r²SCAN run on layered perovskite Rb2La2Ti3O10 finished: volume = 14 Å³ per atom
r²SCAN run on HfMnPt2 (Fm-3m) finished: volume = 17 Å³ per atom
r2SCAN+rVV10 run on P2O5 (P21) finished: calculated band gap = 6.0 eV [experiment: P2O5 (amorphous): optical gap 8.6 eV (UV absorption edge)]
rev-vdW-DF2 run on GeAsF7 (R3m) finished: volume = 18 Å³ per atom
r2SCAN+rVV10 run on Fe2HfCl10 (C2/m) finished: density = 3.42 g/cm³, energy above competing phases = 28 meV/atom, cohesive energy = 3.80 eV/atom
r²SCAN run on Cu2 K3 O4 (No. 63) finished: energy of formation = -1.2 eV per atom
r2SCAN+rVV10 run on As3 Ge3 Te2 (No. 166) finished: net moment = 0.0 μB per atom
r2SCANh run on ordered Mg0.25Cd0.75O2 (No. 148) finished: volume = 12 Å³ per atom
HSE run on orthorhombic LaYO3 finished: net moment = 0.0 μB per atom
HSEsol run on RbKS (Pnma) finished: energy of formation = -1.1 eV per atom
GGA-PBE run on Al1 Cl3 Ga2 S3 (No. 7) finished: calculated band gap = 3.4 eV
r2SCAN+rVV10 run on Cl8 Th1 Zr1 (No. 119) finished: net moment = 0.0 μB per atom
HSE06+D3 run on La1 N1 O2 Ti1 (No. 19) finished: volume = 12 Å³ per atom
r²SCAN run on P3 Ti5 (No. 193) (remark: the magnetic order is undecided) finished: largest atomic moment = 0.23 μB, magnetisation = 0.10 T, size of the spin polarisation at Fermi level = 22 %, lead of parallel spins over the best other order = 1 meV per magnetic atom
r²SCAN run on Li2 O3 Tc1 (No. 12) finished: density = 5.10 g/cm³, energy above competing phases = -80 meV/atom, cohesive energy = 5.01 eV/atom
r²SCAN run on Al1 Fe2 V1 (No. 65) finished: net moment = 0.0 μB per atom
GGA-PBE run on Au4 Ti1 (No. 87) finished: density = 16.00 g/cm³, energy above competing phases = -24 meV/atom, cohesive energy = 3.79 eV/atom, states at Fermi level = 0.51 per eV per atom
r2SCAN+rVV10 run on ordered Mg0.8Cd0.2S (No. 12) finished: volume = 18 Å³ per atom
DD-r2SCANH with spin-orbit coupling run on Au1 F4 Na1 (No. 84) finished: calculated band gap = 8.6 eV
r²SCAN run on Nb1 Os1 V6 (No. 200) finished: net moment = 0.0 μB per atom
r²SCAN run on KMgSb (P4/nmm) finished: shear modulus = 16 GPa, Young's modulus = 40 GPa
r2SCAN+rVV10 run on Eu1 Te1 (No. 194) finished: energy of formation = -1.9 eV per atom [experiment: Eu1 Te1 (rock-salt, Fm-3m): formation enthalpy -389.9 kJ/mol (298 K)]
r2SCAN+rVV10 run on Cl4 Fe1 H4 N1 (No. 88) finished: calculated band gap = 2.2 eV
GGA-PBE run on PbS2O7 (C2/c) finished: density = 3.30 g/cm³, energy above competing phases = -8 meV/atom, cohesive energy = 4.40 eV/atom